A two-dimensional structure of ordered Mo0.25W0.75S0.5Se1.5 (biaxial in-plane strain ε = +1.5%) was studied in GFN1-xTB (tight binding), where its strain energy per atom equals 5.030 meV atom⁻¹ and its average in-plane stress (tensile positive) equals 1.683 N/m.
Within GGA-PBE, ordered CdSe0.5Te0.5 (P3m1, trigonal) (+2.4% equibiaxial strain in (0001), other strain components zero) is found to have a strain energy per atom of 9.026 meV atom⁻¹ and an average in-plane normal stress (+ tensile, − compressive) of 1.932 GPa.
CaZn2P2 (P-3m1, trigonal) (-1.5% (11-20) biaxial strain) was studied in PET-OMAD-S+D3(BJ) (machine-learned potential), where its strain energy per atom equals 4.260 meV atom⁻¹ and its average in-plane normal stress (+ tensile, − compressive) equals -2.630 GPa.
In3GaAl2Sb6 (Cm) (-0.8% biaxial strain in the (100) plane) was studied in GGA-PBEsol, where its strain energy per atom equals 1.205 meV atom⁻¹ and its average in-plane normal stress (+ tensile, − compressive) equals -0.748 GPa.
Hf3CN2 (P-3m1, trigonal) (+0.8% (0001) biaxial strain) was studied in PET-MAD-S 1.6 (machine-learned potential), where its strain energy per atom equals 1.939 meV atom⁻¹ and its average in-plane normal stress (+ tensile, − compressive) equals 3.244 GPa.
Within GGA-PBEsol, ilmenite-type magnesium metastannate (-1.5% (0001) biaxial strain) is found to have a strain energy per atom of 6.057 meV atom⁻¹ and an average in-plane normal stress (+ tensile, − compressive) of -5.492 GPa.
Within WC, In3NAs2 (Imm2, orthorhombic) (+1% (001) biaxial strain) is found to have a strain energy per atom of 1.153 meV atom⁻¹ and an average in-plane normal stress (+ tensile, − compressive) of 0.780 GPa.
Within PET-OMat-S (machine-learned potential), ordered Ta0.6Nb0.4C (C2/m, monoclinic) (-2.4% (010) biaxial strain) is found to have a strain energy per atom of 25.00 meV atom⁻¹ and an average in-plane normal stress (+ tensile, − compressive) of -15.14 GPa.
Within GGA-PBE, Ta5N6 (P63/mcm, hexagonal) (+1.6% [11-20] uniaxial strain, lateral dimensions fixed) is found to have a strain energy per atom of 4.387 meV atom⁻¹ and a longitudinal stress in uniaxial tension (+) or compression (−) of 7.980 GPa.
HfWO5 (Pmn21, orthorhombic) (-1.5% [100] uniaxial strain, lateral dimensions fixed) was studied in GGA-PBEsol, where its strain energy per atom equals 3.666 meV atom⁻¹ and its longitudinal stress in uniaxial tension (+) or compression (−) equals -5.195 GPa.
PbSnSSe (Pmm2, orthorhombic) (-0.75% (001) biaxial strain) was studied in r²SCAN, where its strain energy per atom equals 0.975 meV atom⁻¹ and its average in-plane normal stress (+ tensile, − compressive) equals -0.732 GPa.
NiAg2Al3 (P4/mmm, tetragonal) (-0.75% (001) biaxial strain) was studied in PET-OMat-S (machine-learned potential), where its strain energy per atom equals 0.415 meV atom⁻¹ and its average in-plane normal stress (+ tensile, − compressive) equals -0.543 GPa.
Within revPBE, CsCu2Br3 (Cmcm, orthorhombic) (-3.6% (001) biaxial strain) is found to have a strain energy per atom of 3.491 meV atom⁻¹ and an average in-plane normal stress (+ tensile, − compressive) of -0.398 GPa.
Within SevenNet-l3i5 (machine-learned potential), BaPI (Cc, monoclinic) (+2.4% equibiaxial strain in (100), other strain components zero) is found to have a strain energy per atom of 6.114 meV atom⁻¹ and an average in-plane normal stress (+ tensile, − compressive) of 0.935 GPa.
Within PBE+D3(BJ), WMo3S8 (Imm2) (-0.75% biaxial strain in the (010) plane) is found to have a strain energy per atom of 1.955 meV atom⁻¹ and an average in-plane normal stress (+ tensile, − compressive) of -2.220 GPa.
Within MACE-MPA-0 (machine-learned potential), SrPbTi2O6 (Pmm2, orthorhombic) (+2.4% (100) biaxial strain) is found to have a strain energy per atom of 5.896 meV atom⁻¹ and an average in-plane normal stress (+ tensile, − compressive) of 2.771 GPa.
Within r2SCAN+D3(BJ), ZnSe (P4/nmm) (-3% biaxial strain in the (001) plane) is found to have a strain energy per atom of 10.57 meV atom⁻¹ and an average in-plane normal stress (+ tensile, − compressive) of -2.653 GPa.
TaNbO5 (Pmc21) (-1.2% biaxial strain in the (010) plane) was studied in PET-MAD-S 1.6 (machine-learned potential), where its strain energy per atom equals 1.350 meV atom⁻¹ and its average in-plane normal stress (+ tensile, − compressive) equals -0.914 GPa.
Within PET-OMat-S (machine-learned potential), ordered IrNiGe0.75Si1.25 (Pm, monoclinic) (shear strain of +1.8% between the [100] and [001] directions) is found to have a strain energy per atom of 1.355 meV atom⁻¹ and a shear stress σs of 1.748 GPa.
Within Tersoff (force field), alpha-quartz silicon(IV) oxide (P3221, trigonal) (-2.4% (0001) biaxial strain) is found to have a strain energy per atom of 5.261 meV atom⁻¹ and an average in-plane normal stress (+ tensile, − compressive) of -2.586 GPa.
ordered Hf0.75Ti0.25N (I4/mmm, tetragonal) (+2.4% (001) biaxial strain) was studied in GGA-PBE (remark: doubtful), where its strain energy per atom equals 23.30 meV atom⁻¹.
Within GGA-PBE, CsLiH4SO5 (Cm) (+3% biaxial strain in the (001) plane) is found to have a strain energy per atom of 2.736 meV atom⁻¹ and an average in-plane normal stress (+ tensile, − compressive) of 1.317 GPa.
PbHfS3 (Pnma, orthorhombic) (-1% [010] uniaxial strain) was studied in GGA-PBEsol, where its strain energy per atom equals 0.773 meV atom⁻¹ and its longitudinal stress in uniaxial tension (+) or compression (−) equals -1.049 GPa.
Within GGA-PBE, Y2TaNbO8 (C2) (+3% uniaxial strain along [010], other dimensions held) is found to have a strain energy per atom of 6.127 meV atom⁻¹ and a longitudinal stress in uniaxial tension (+) or compression (−) of 5.366 GPa.
CuAu-ordered AlGaN2 (P-4m2) (+1% biaxial strain in the (001) plane) was studied in r2SCAN+D3(BJ), where its strain energy per atom equals 1.886 meV atom⁻¹ and its average in-plane normal stress (+ tensile, − compressive) equals 2.760 GPa.
cubic SrTiO3 (Pm-3m) (+0.8% biaxial strain in the (110) plane) was studied in GGA-PBEsol, where its strain energy per atom equals 1.568 meV atom⁻¹ and its average in-plane normal stress (+ tensile, − compressive) equals 2.926 GPa.
Sr2FeO3F (P4/nmm) (-0.5% biaxial strain in the (001) plane) was studied in MACE-MPA-0 (machine-learned potential), where its strain energy per atom equals 0.413 meV atom⁻¹ and its average in-plane normal stress (+ tensile, − compressive) equals -0.913 GPa.
MgZnO2 (R3m) (-4.5% biaxial strain in the (0001) plane, other dimensions held) was studied in rigid-ion Morse (force field), where its strain energy per atom equals 52.46 meV atom⁻¹ and its average in-plane normal stress (+ tensile, − compressive) equals -17.35 GPa.
Within GGA-PBEsol, Zn3InGaO6 (R3m, rhombohedral) (+2.4% (0001) biaxial strain) is found to have a strain energy per atom of 10.09 meV atom⁻¹ and an average in-plane normal stress (+ tensile, − compressive) of 5.601 GPa.
GeSi13 (R3m, rhombohedral) (-1% [1-100] uniaxial strain) was studied in GGA-PBE, where its strain energy per atom equals 1.003 meV atom⁻¹ and its longitudinal stress in uniaxial tension (+) or compression (−) equals -1.553 GPa.
Within PET-OMat-S (machine-learned potential), Si8C5Ge3 (Cm, monoclinic) (+2.4% [001] uniaxial strain, lateral dimensions fixed) is found to have a strain energy per atom of 6.110 meV atom⁻¹ and a longitudinal stress in uniaxial tension (+) or compression (−) of 5.682 GPa.
Within PET-OMAD-S (machine-learned potential), Y3ScIn2N6 (Pmmm, orthorhombic) (+1% (001) biaxial strain) is found to have a strain energy per atom of 2.893 meV atom⁻¹ and an average in-plane normal stress (+ tensile, − compressive) of 3.464 GPa.